First-principles data

| crystal | symmetry | system | method | remark | result |
|---|---|---|---|---|---|
| MgPd2Ga | P4/mmm | - | TM | doubtful: it relaxed to a cell whose proportions differ from the given one's by over 8% | electronic DOS in a window of about ±0.2 eV centered on the Fermi energy 0.378 states/eV per atom; average electron speed at the Fermi level 7.332 10⁵ m/s |
| ordered Ge$_{0.25}$Si$_{0.75}$ | R-3 | +1% [0001] uniaxial strain | SG4 | - | electronic DOS in a window of about ±0.2 eV centered on the Fermi energy 0.146 states/eV per atom; energy difference ΔE with respect to the unstrained lattice 0.792 meV/atom; uniaxial stress (+ tensile, − compressive) 1.465 GPa |
| Au$_5$Pd | Cmmm | lattice fixed to that of NiAu$_5$ | r2SCAN | - | electronic DOS in a window of about ±0.2 eV centered on the Fermi energy 0.292 states/eV per atom |
| Ni6In2N | Fm-3m | - | r2SCAN+SOC | doubtful: the average over energy may be far from the value at the Fermi level itself, and can even change the other way | electronic DOS in a window of about ±0.2 eV centered on the Fermi energy 0.576 states/eV per atom |
| SrHgIn2Ge | I4mm | - | BEEF-vdW | doubtful | electronic DOS in a window of about ±0.2 eV centered on the Fermi energy 0.364 states/eV per atom |
| NiPtLa$_2$N | P4/mmm | - | optB86b-vdW | - | electronic DOS in a window of about ±0.2 eV centered on the Fermi energy 0.793 states/eV per atom |
| Ag$_5$Ni | Cmmm | (001) plane strained biaxially by +1.5% | LDA | - | electronic DOS in a window of about ±0.2 eV centered on the Fermi energy 0.389 states/eV per atom |
| ZnPd$_3$ | I4/mmm | - | optB88-vdW | - | electronic DOS in a window of about ±0.2 eV centered on the Fermi energy 0.800 states/eV per atom; average electron speed at the Fermi level 2.676 10⁵ m/s |
| Al$_4$AuRu$_3$ | Pmmm | - | WC | - | electronic DOS in a window of about ±0.2 eV centered on the Fermi energy 0.219 states/eV per atom |
| W$_2$NbSi$_6$ | C222 | - | HSE06 | - | electronic DOS in a window of about ±0.2 eV centered on the Fermi energy 0.194 states/eV per atom |
| Nb2CrMn | Fm-3m | +2% uniaxial strain along [001] | r2SCAN | - | electronic DOS in a window of about ±0.2 eV centered on the Fermi energy 0.830 states/eV per atom; average electron speed at the Fermi level 3.940 10⁵ m/s; energy difference ΔE with respect to the unstrained lattice 5.935 meV/atom; uniaxial stress (+ tensile, − compressive) 6.583 GPa |
| CdTa$_2$Cl$_6$ | C2/m | lattice fixed to that of V$_2$CdCl$_6$ | rVV10 | - | electronic DOS in a window of about ±0.2 eV centered on the Fermi energy 0.346 states/eV per atom |
| SrZn2Bi2 | P-3m1 | - | HSE12s | - | electronic DOS in a window of about ±0.2 eV centered on the Fermi energy 0.038 states/eV per atom; VRH shear modulus G 15.91 GPa; VRH-averaged elastic modulus E 42.10 GPa; VRH Poisson's ratio 0.323; longitudinal sound velocity v$_l$ (polycrystalline) 2.918 km s⁻¹; v$_t$ (polycrystal) 1.492 km s⁻¹ |
| Sc$_6$O | P-31m | at 0.5 GPa | PBEsol | - | electronic DOS in a window of about ±0.2 eV centered on the Fermi energy 1.467 states/eV per atom |
| LaMo2Ga2C | P4/mmm | on the lattice of LaMo2Si2C | LDA | - | electronic DOS in a window of about ±0.2 eV centered on the Fermi energy 0.545 states/eV per atom |
| Ni$_2$Ru$_3$ | Cmmm | - | HSE06 | - | electronic DOS in a window of about ±0.2 eV centered on the Fermi energy 0.872 states/eV per atom |